First-principles data

| Crystal | Symmetry | System | Functional | Result |
|---|---|---|---|---|
| orthorhombic Ta$_6$W$_5$Nb | Immm | (001)-plane biaxial strain: -1% | DFT-r2SCAN | first-shell Nb bond distance (max.) 2.837 Å; strain perpendicular to the (001) plane 1.108 % |
| Ca2LaNbO6 | P21/c | +1% uniaxial strain along [001] | DFT-r2SCAN | first-shell Nb bond distance (max.) 2.022 Å; mean strain normal to the load axis -0.342 % |
| orthorhombic Hf$_3$NbO$_8$ | Cmmm | under uniaxial strain of -2% in the [001] direction | DFT-r2SCAN | first-shell Nb bond distance (max.) 2.185 Å; mean strain normal to the load axis 0.787 % |
| monoclinic NbW$_2$Mo$_8$ | C2/m | (001)-plane biaxial strain: -1.2% | DFT-r2SCAN | first-shell Nb bond distance (max.) 2.784 Å; strain perpendicular to the (001) plane 1.210 % |
| orthorhombic BiNbO$_4$ | Cmc2$_1$ | under uniaxial strain of -2% in the [010] direction | DFT-r2SCAN | first-shell Nb bond distance (max.) 2.175 Å; mean strain normal to the load axis 0.252 % |
| orthorhombic La$_3$NbO$_7$ | Cmcm | under uniaxial strain of +2.4% in the [010] direction | DFT-HSE06 | first-shell Nb bond distance (max.) 1.990 Å; mean strain normal to the load axis -0.483 % |
| CrB-type NbB | Cmcm | +1% biaxial strain in the (010) plane | DFT-r2SCAN | first-shell Nb bond distance (max.) 2.576 Å; strain perpendicular to the (010) plane -0.447 % |
| monoclinic Rb$_2$NbBr$_2$I$_4$ | C2/m | under uniaxial strain of +0.5% in the [100] direction | DFT-r2SCAN | first-shell Nb bond distance (max.) 2.830 Å |
| orthorhombic ordered Nb$_3$In$_{0.25}$Al$_{0.75}$ | Pmmm | - | DFT-r2SCAN | first-shell Nb bond distance (max.) 3.263 Å |